crystal & space group & method & remark & electron effective mass [electron masses] \\
\hline
C$_4$H$_6$N$_2$Te$_3$ & P2$_1$/c & HSE06+D3 & doubtful & 2.52 \\